Calculations on TiRuRhGa (F-43m) with r2SCAN yield a formation energy per atom of -0.90 eV atom⁻¹.